Computed values

When an O atom (bonded to 1 In and 3 Zn; 3.11 Å from the defect) at interstitial H (charge -1; as a hydroxyl; nearest metals Zn at 2.3 Å, In at 2.6 Å, In at 2.8 Å, Zn at 2.9 Å and In at 2.9 Å) in a-In–Ga–Zn–O with cation ratio In:Ga:Zn = 5:1:6 is calculated with r²SCAN (remark: not checked against measurements; a learned potential made the glass; it may ionize in a larger cell; metals trap two of the electrons, and in HSE06 such forms are almost never as stable as charge +1; without the cell's charged background, about 0.2 eV higher per unit of positive charge; with the core hole its sign may differ), the initial-state O 1s binding energy relative to the average for oxygen in the defect-free film is 0.19 eV and the initial-state chemical shift of the O 1s XPS binding energy from the same atom's defect-free value is -0.10 eV.
When a free pair of neutral hydrogen and rhenium atoms (lowest electronic state found, head-on collision, by centre-of-mass energy) is calculated with scalar-relativistic LDA (remark: not checked against measurements; lacks spin-orbit coupling, which matters here), the internuclear separation at closest approach for E = 1 eV is 1.161 angstrom, the internuclear separation at closest approach for E = 3 eV is 1.091 angstrom, the internuclear separation at closest approach for E = 10 eV is 0.945 angstrom, the internuclear separation at closest approach for E = 30 eV is 0.759 angstrom and the internuclear separation at closest approach for E = 100 eV is 0.545 angstrom.
We ran RPBE//rev-vdW-DF2 on the reaction CH3NC(CH3)NCH2* → CH3NC(CH3)NCH* + H* on Ni(111) and found that its activation barrier relative to the adsorbed reactant is 0.68 eV and its transition-state energy relative to the gas-phase reactant is -0.34 eV.
We ran r2SCAN + Landauer transport on substitutional Al on the Rh site at the 52.2° Σ75 (3 -4 0)/(2 -11 10) asymmetric grain boundary in CsCl-type RhAl (lowest arrangement found, 3.01 antisite atoms per nm²) (remark: this method missed its lab check on pure metals' clean boundaries; includes any change in the boundary's own structure) and found that its excess specific resistance relative to the clean boundary is -0.61 fΩ m².
When the reaction N-H* + Mo(MeCp)(CO)2(NO) → N-Mo(CO)2(NO)* + MeCpH (Mo(MeCp)(CO)2(NO) = dicarbonyl(methylcyclopentadienyl)(nitrosyl)molybdenum) on a-Si₃N₄ slab terminated by NH₂ (4.3 nm⁻²) and NH (4.3 nm⁻²) (1.16 nm² cell) is calculated with HSE06-D3(BJ)//r2SCAN+rVV10 (remark: not checked against measurements; its edge-sharing tetrahedra may be unusually reactive; one patch of a glass that a learned potential made; the slab has a lower form), the E(adsorbed products) − E(separated reactants) is 0.10 eV, the E(separated products) − E(separated reactants) is 0.53 eV, the ΔE_rxn (separated reactants → separated products, surface annealed) is 0.21 eV and the desorption energy of the gaseous by-product is 0.43 eV.
When an O atom (bonded to 1 In, 1 Ga and 2 Zn; to 1 Ga and 2 Zn without the defect; 2.64 Å from the defect) at an O vacancy holding two H (charge 0; as two H on metals; the missing O was bonded to 3 Ga; nearest metals Ga at 1.6 Å, Ga at 2.1 Å, Ga at 2.8 Å, Ga at 2.9 Å and Zn at 3.3 Å) in non-crystalline InGaZnO₄ formed by cooling at 3 kelvin per picosecond is calculated with HSE06 on r2SCAN geometries (remark: such values missed their lab check; a learned potential made the glass; includes a lasting rearrangement of the glass), the oxygen-17 quadrupolar coupling C_Q is 2.40 MHz.
We ran HSE06 on interstitial O₂ in a-InGaZnO with In:Ga:Zn = 1:1:4 (at a site beside a void where it rests at charge 0 as a triplet O2 molecule, with O bonded to Zn at 2.44 Å, and O bonded to no metal) (remark: a learned potential made the glass; not checked against measurements, and a related check on crystals missed; one site in one model) and found that its E_c − ε(0/-2) is 0.70 eV, its E_c − ε(0/-1) is 1.06 eV and its E_c − ε(-1/-2) is 0.33 eV.
We ran HSE06-D3(BJ)//r2SCAN+rVV10 on the reaction O-SiMe3* + H → O-SiMe2(CH2)* + H2 (hydrogen abstraction by a radical; following O-H* + SiMe3(NMe2) → O-SiMe3* + HNMe2; the grafted Si is bonded to one O of the surface) on hydroxylated (101) surface of α-cristobalite SiO₂, 4.9 OH nm⁻², all single silanols (1.63 nm² cell) (remark: not checked against measurements) and found that its reactant adsorption energy (negative if bound) is -0.01 eV, its E(separated products) − E(separated reactants) is -0.01 eV, its reaction energy from separated reactants to adsorbed products, before desorption is -0.05 eV and its desorption energy of the gaseous product is 0.03 eV.
We ran RPBE + transition-state theory with r2SCAN vibrations on Ni on Si's site paired with one Si vacancy in Ni₂Si (space group No. 62) (remark: the same calculation in r2SCAN missed its lab check on diffusion in compounds; a lower path may exist) and found that its base-10 logarithm of the c-axis defect diffusivity in cm²/s at 300 °C is -19.5.
We ran RPBE on Pt_5 on clean tetragonal W₂N(001) (β-Mo₂N structure) (lowest form found, unreacted with the surface) (remark: the same calculation in r2SCAN+rVV10 missed its lab check; rests on an intact structure that is metastable against reacting with the surface; the surface is metastable, as it has a lower form) and found that its cluster binding energy per atom vs. separated adatoms on the surface (positive = bound) is -0.16 eV, its ΔE for detaching one adatom to infinite separation on the surface is 0.27 eV, its per-atom energy with the bulk metal as zero is -0.55 eV and its E_b/n relative to isolated gas-phase atoms (positive = bound) is 5.38 eV.
We ran RPBE//rev-vdW-DF2 on cyclo[CCH₂CH₂CHCCHCH₂CH]* + * → cyclo[CCCH₂CH₂CCHCH₂CH]* + H* over Ir(111) (remark: not checked against measurements) and found that its reaction energy relative to isolated adsorbed species, without coadsorbate interactions is -0.27 eV.
We ran rev-vdW-DF2 on CHCC* → CCC* + H* on Al/Co-terminated CoAl(110) (remark: not checked against measurements; the program warned about an electronic state) and found that its reaction energy relative to isolated adsorbed species, without coadsorbate interactions is -0.13 eV.